Simulation summary

crystal; space group; functional; density of states at the Fermi energy [per eV per atom]
MoNbC; Fdd2; r2SCAN meta-GGA; 0.46
SrMgIn3; I-4m2; r2SCAN meta-GGA; 0.23
La2SI2; R-3m; r²SCAN+rVV10; 0.28
Y4GaSbN; Cmcm; r2SCAN meta-GGA; 0.57
Sr2CaPd9; R-3m; r2SCAN meta-GGA; 0.81
Rh4Tm3Ge13; Pm-3n; r2SCAN meta-GGA; 0.27
Tl2Rb2Te3; C2/m; r²SCAN+rVV10; 0.020
IrMnTe4; P2/m; r²SCAN+rVV10; 0.36
In2MgLa; Cmcm; r2SCAN meta-GGA; 0.52
Sn4Ga3MgBa2; P-4m2; r2SCAN meta-GGA; 0.28
Al2HfSc9; P4/mmm; r2SCAN meta-GGA; 0.92
orthorhombic tungsten hemicarbide; -; r2SCAN meta-GGA; 0.45
Pb4Na15; I-43d; r2SCAN meta-GGA; 0.45
Pd2BaAs2; P21/m; r2SCAN meta-GGA; 0.54
PdCo8; I4/mmm; r2SCAN meta-GGA; 0.69
BaPd2Ga2; I4/mmm; r2SCAN meta-GGA; 0.55
La4PdZn3; P4/mmm; r2SCAN meta-GGA; 0.87
La2Au3Ge5; Ibam; r2SCAN meta-GGA; 0.29
Co2Ti3Zr4; C2/m; r2SCAN meta-GGA; 0.92
MnWVTi; F-43m; r2SCAN meta-GGA; 0.67
Au3PdSr2As4; P-4m2; r2SCAN meta-GGA; 0.37
CuMgAs2; Fmmm; r2SCAN meta-GGA; 0.37
SrIr2Ga2; P4/nmm; r2SCAN meta-GGA; 0.34
AlNi15Hf4; P4/mmm; r2SCAN meta-GGA; 0.23